Ti$_5$As$_3$ (space group Pnma), (010)-oriented surface; r²SCAN; surface energy σ: 1.26 J/m2
ScGa(BO$_3$)$_2$ (space group R$\bar{3}$); r²SCAN; ε$_∞$ (r2SCAN): 3.57
In$_3$PTe$_3$ (space group Pmn2$_1$); G0W0 with spin-orbit coupling; calculated band-gap energy: 0.68 eV
Tl$_4$MgCl$_6$ (space group Im$\bar{3}$m); r2SCAN+rVV10; heat of formation: -1.41 eV atom⁻¹
Ta$_4$NiAl (space group P4/mcc), (101)-oriented surface, ISPIN = 1; r²SCAN; surface energy σ: 2.80 J/m2
Y3Co2Ge3 (space group Cmcm); r²SCAN; mean atomic volume: 19.1 Å³ per atom
Ba3Si2As4 (space group C2/c); r2SCAN+rVV10; heat of formation: -1.00 eV atom⁻¹
TiOsBe2 (space group Fm-3m); r²SCAN; calculated band-gap energy: 0.00 eV
Y$_3$HfAs$_4$ (space group Cmmm); r²SCAN; mean atomic volume: 23.1 Å³ per atom
MgMnO$_4$ (space group Cmcm); Boltzmann equation in r2SCAN+U; coherence fraction κ$_C$/κ$_L$ at 300 K (r2SCAN+U, BTE): 6.00 %; average frequency-normalised phonon broadening at 300 K from r2SCAN+U Boltzmann transport calculations: 2.10 %
CaMg(PO$_4$)F (space group C2/c); r²SCAN; lattice thermal conductivity along the most conductive direction at 300 K (BTE, r2SCAN): 2.13 W/m·K
Sr$_2$La$_2$O$_5$ (space group C2/c); HSE06; calculated band-gap energy: 4.51 eV
MgNi$_9$O$_{10}$ (space group P$\bar{1}$); HSE06, on the structure from r2SCAN+U, of the electrons alone, at long wavelengths; optical refractive index: 2.201; birefringence δ: 0.006
LiMo$_2$O$_4$ (space group Imma); HSE06, on the structure from r2SCAN+U; optical dielectric constant: 6.06
Mn$_4$FeGe$_3$ (space group P$\bar{3}$1m); r²SCAN; shear elastic modulus: 60 GPa; Young's modulus (Y): 152 GPa
Sr$_2$Rh$_{12}$Sn$_7$ (space group P$\bar{6}$); GGA-PBEsol; heat of formation: -0.43 eV atom⁻¹